First-principles data

NH3(ads) → NH2(ads) + H(ads) on Ir(111) at a F precoverage of 7.8 nm⁻², 1.03 nm² of surface per periodic cell | harmonic transition-state theory on RPBE//rev-vdW-DF2 (remark: any barrier to entering the layer is left out) | log10 of the reaction probability per collision from the gas (300 °C, if the layer doesn't block it) -4.2
α-cristobalite SiO2(101) with an F coverage of 4.9 nm⁻², etch step (*O)2SiF2 + H(g) → (*O)SiHF2 + *O• (H• breaking the Si-O back bond, from the Si side; once the site has reacted with 1 HF), simulation cell with a 1.63 nm² cross-section parallel to the surface | HSE06-D3(BJ)//r²SCAN+rVV10 with a ωB97M-V cluster correction (remark: not checked against measurements; other bonds change too) | reaction energy (from the separated reactants to the product) 1.87 eV
Ir(cyclo[CCHCHCHCH])(C2H4)2 adsorbed on Si-terminated IrSi(011) (axes b < a < c) | RPBE//rev-vdW-DF2 (remark: the same calculation in rev-vdW-DF2 missed its lab check) | formation energy (against Ir(s), CH4(g) and H2(g)) 11.34 eV
a-InGaZnO4 at a low density of 5.53 g/cm³, In atom (bonded to 5 O; to 6 O without the defect; 3.33 Å from the defect) at an O vacancy holding one H (charge +1; as H on metal; the missing O was bonded to 2 In and 1 Zn; nearest metals In at 1.9 Å, In at 2.0 Å, In at 3.2 Å, Zn at 3.4 Å and In at 3.4 Å) | r²SCAN (remark: such values missed their lab check, which had only other elements; a learned potential made the glass; includes a lasting rearrangement of the glass) | quadrupole coupling C_Q of ¹¹⁵In -108 MHz | field-gradient asymmetry η 0.76
Gd-doped wurtzite GaN with Gd on 8.33% of cation sites, zero external stress, random alloy modelled by one Ga44Gd4N48 SQS, no domain walls | PBEsol (remark: not checked against measurements) | piezoelectric constant e33 1.02 C/m² | piezoelectric constant e31 -0.48 C/m² | piezoelectric constant e15 -0.30 C/m² | piezoelectric constant e31,f of a clamped film -0.82 C/m²
free-standing (001) slab of polar orthorhombic (Pca21) Hf0.5Zr0.5O2 with 12 cation layers, polar axis along c, alternating Hf and Zr planes, 1 OH⁻ adsorbed on the positive surface and 1 H⁺ on the negative surface per 26 Å² cell | r²SCAN+rVV10 (remark: not checked against measurements) | mean bond length in cation layer 7 (counted from the polarization's positive face) 2.140 Å | mean bond length in cation layer 8 (counted from the polarization's positive face) 2.140 Å | mean bond length in cation layer 9 (counted from the polarization's positive face) 2.140 Å | mean bond length in cation layer 10 (counted from the polarization's positive face) 2.140 Å | mean bond length in cation layer 11 (counted from the polarization's positive face) 2.140 Å | mean bond length in cation layer 12 (counted from the polarization's positive face) 2.100 Å
clean W(110) single-crystal surface, ordered monolayer of the alcohol C12H26O (R-OH → RO* + ½ H2, R = dodecyl), coverage 3.54 molecules nm⁻², 1 per surface cell | rev-vdW-DF2 | number of gauche bonds in the tails 0 per cell | mean number of bonds to the surface 3 per molecule | mean bond length from the molecule's O to the surface's W 2.20 Å
the gas-phase abstraction GeH4 + H → GeH3 + H2 | PW6B95-D3(BJ)//ωB97X-D3(BJ) (remark: the same calculation in ωB97M-V missed its lab check on activation energies) | activation enthalpy at 298 K (from separated reactants, doublet path) 0.9 kJ/mol
a 5-atom Mo cluster on bare Si(100), with buckled dimers (p(2×2)), lowest form found, unreacted with the surface | PBEsol (remark: the same calculation in r2SCAN+rVV10 missed its lab check; an atom lies within the surface; rests on an intact structure that is metastable against reacting with the surface) | binding energy per atom against isolated adatoms (positive if bound) 0.33 eV | energy per atom relative to the bulk metal 1.18 eV | binding energy per atom against free atoms (positive if bound) 5.94 eV | energy to split into adsorbed clusters of 3 and 2 atoms 1.46 eV
clean (111) facet of Pt, reaction Ru(tmm)(CO)3 → C7H5O3Ru* + H* (by C-H scission; Ru(tmm)(CO)3 = tricarbonyl(trimethylenemethane)ruthenium) at a full inhibitor layer of aniline (bound by aniline → aniline*; 1.8 per nm²), in-plane cell area 1.67 nm², pressure of the gas 10 Pa | transition-state theory on rev-vdW-DF2//r²SCAN+rVV10 (remark: not checked against measurements; from a constrained structure, not a true saddle; no path to this product was searched; the inhibitors move aside, over an unknown barrier; the top may be a constrained point on the way into the layer; with estimated vibrations) | log10 of the net rate per site in s⁻¹, ignoring competing reactions (150 °C) -5.3 | log10 of the net rate per site in s⁻¹, ignoring competing reactions (250 °C) -4.6 | log10 of the net rate per site in s⁻¹, ignoring competing reactions (350 °C) -4.1
*SiBr2CH3 → *CH3 + *SiBr2 on the Si-terminated (111) facet of C54-TiSi2 | RPBE//rev-vdW-DF2 (remark: not checked against measurements) | reaction energy (each species adsorbed separately) 0.32 eV
β-Si3N4, migration of the Ag interstitial, path: the lowest for long-range travel along one line, charge 0 | r²SCAN (remark: the supercell may bias an open shell's anisotropy; not checked against measurements) | lowest principal value of the saddle's elastic dipole less the ground state's orientation average (positive if it expands the crystal) -0.8 eV | middle principal value of the saddle's elastic dipole less the ground state's orientation average (positive if it expands the crystal) 0.4 eV | highest principal value of the saddle's elastic dipole less the ground state's orientation average (positive if it expands the crystal) 0.4 eV
sublimation Zn4(dmae)4(Me)4(s) → Zn4(dmae)4(Me)4(g), molecular crystal, space group P42/n, Z = 2 in the primitive cell | rev-vdW-DF2 (remark: this method missed its lab check on differences between like compounds; this functional's sublimation energies depend on the pseudopotentials) | static sublimation energy (no vibrations) 155.3 kJ/mol | sublimation enthalpy at 298 K 152.5 kJ/mol | energy to separate the crystal into unrelaxed molecules 162.7 kJ/mol | energy change of a free molecule on relaxing from its shape in the crystal -7.4 kJ/mol
La-doped, O-deficient tetragonal HfO2 (P42/nmc) with La on 6.25% of cation sites and compensating vacancies on 1.56% of O sites, lattice-matched to the polar phase's (001) plane under -3% biaxial strain, own minimum-energy orientation, cation disorder from a single Hf30La2O63 SQS | r²SCAN+rVV10 (remark: this method missed its lab check; the tetragonal cell is distorted, and is tetragonal only on average) | mean static permittivity (at fixed strain) 29.9 | static permittivity normal to the film (at fixed strain, with its fourfold axis in the film's plane) 35.8 | lowest principal static permittivity (at fixed strain) 23.8 | middle principal static permittivity (at fixed strain) 28.1 | highest principal static permittivity (at fixed strain) 37.9
bare Ru(0001), reaction Cl* + H* → HCl (ligand's removal by adsorbed hydrogen; following HCl → Cl* + H*), 1.01 nm² cell | transition-state theory on RPBE//r²SCAN+rVV10 (remark: not checked against measurements; the products lie above the transition state) | log10 of the rate constant of crossing the barrier in s⁻¹ (100 °C) -9.7 | log10 of the rate constant of crossing the barrier in s⁻¹ (200 °C) -4.5 | log10 of the rate constant of crossing the barrier in s⁻¹ (300 °C) -1.2 | log10 of the rate constant of crossing the barrier in s⁻¹ (400 °C) 1.2
zinc-blende SiGe (F-43m), Pt on Si's site, an ordered alloy, net spin 2 μB at charge 0 and 1 μB at charge -1 | r²SCAN (remark: the same atoms are lower as another defect; the spin is unsure; a lower electronic state was found; such energies were too low in their lab check) | vertical emission energy if radiative (electron capture at charge 0) 0.17 eV | vertical photoionization energy (electron release from charge -1) 0.39 eV | vertical emission energy if radiative (hole capture at charge -1) 0.39 eV | vertical photoionization energy (hole release from charge 0) 0.60 eV
gaseous TiH2Cl⁺, triplet, rearranged, cation of: chlorodihydridotitanium | ωB97X-D3(BJ) | zero-point energy 0.404 eV
HCl(ads) + O(ads) → OH(ads) + Cl(ads) on Al/Rh-terminated RhAl(110) | RPBE//rev-vdW-DF2 (remark: not checked against measurements) | reaction energy (each species adsorbed separately) -0.86 eV
a free-standing (101) film of 6 cation layers cut from polar orthorhombic (Pca21) ZrO2, polar axis c, with 3 H2O taken up on each face and 1 × (H⁺ taken off on the positive face and H⁺ added on the negative face) per 37 Å² cell | HSE06 on r²SCAN+rVV10 geometries (remark: not checked against measurements; sensitive to the arrangement of H; the k-mesh can miss a band edge) | ionisation energy (polarization's positive face) 7.57 eV | ionisation energy (polarization's negative face) 6.19 eV | electron affinity (polarization's positive face) 2.16 eV | electron affinity (polarization's negative face) 0.78 eV | calculated band gap (counting any surface states) 5.41 eV
a free-standing (001) film of 6 cation layers cut from polar orthorhombic (Pca21) HfO2, polar axis c, 1×2 cell, with 2 × (OH⁻ added on the positive face and H⁺ added on the negative face), doped with 1 Ca for Hf and 1 O vacancy per 52 Å² cell, dopants in the outermost cation layer at the polarization's negative face | PBEsol on r²SCAN+rVV10 geometries (remark: not checked against measurements; sensitive to the arrangement of H) | change on doping in the vacuum-level step (polarization's positive face minus polarization's negative face) 0.05 eV
pair of neutral B and Te atoms in vacuum, lowest-energy electronic solution found, vs. two non-interacting atoms | scalar-relativistic CCSD(T) (remark: not checked against measurements) | interaction energy (0.15 Å apart) 8599.6 eV | interaction energy (0.2 Å apart) 5053.5 eV | interaction energy (0.25 Å apart) 3167.3 eV | interaction energy (0.3 Å apart) 2085.8 eV | interaction energy (0.35 Å apart) 1443.5 eV | interaction energy (0.4 Å apart) 1042.1 eV
wurtzite BeO (P63mc, no. 186), B_i | HSE06 | distance from the B atom to its nearest neighbour, O (charge +1) 1.22 Å | distance from the B atom to its nearest neighbour, O (charge 0) 1.28 Å | distance from the B atom to its nearest neighbour, O (charge -1) 1.37 Å | distance from the B atom to its nearest neighbour, O (charge -3) 1.48 Å
amorphous mixed oxide of indium, gallium and zinc in the atomic proportions 1:3:2, Ga atom (neighbours O at 1.81, 1.83, 1.89 and 1.91 Å; nearest metal In at 3.03 Å), defect-free quenched configuration #4 | r²SCAN (remark: not checked against measurements; a learned potential made the glass) | initial-state Ga 1s binding-energy shift (relative to its element's mean in the defect-free film) -0.01 eV
initially bare Cu(100), after adsorbing 3.9 H per nm², removal of one surface atom as Cu(g), 1.01 nm² cell | rev-vdW-DF2//r²SCAN+rVV10 (remark: not checked against measurements; an upper bound) | removal energy (at the easiest site found, with any ligands taken from the surface) 3.79 eV